crystal; case; method; remark; result
the aqueous equilibrium [Cu(H2O)4]⁺ + C10H8N2 ⇌ [Cu(C10H8N2)(H2O)2]⁺ + 2 H2O; ligand, in any protonation state: 2,2′-bipyridine; PBE0-D3(BJ)/SMD//B3LYP-D4 with no outer waters; "the same calculation in ωB97M-V/SMD missed its lab check; the method's mean absolute error on like measurements is 10.0 log units"; log K for binding at 25 °C 12.3
gaseous Rh(NH2); name: amidorhodium; binary-encounter-Bethe (BEB) theory on G0W0 levels//ωB97X-D3(BJ); not checked against measurements; "maximum total electron ionization cross section σ_max 11.5 Å²; electron energy at the ionization cross section maximum 70 eV"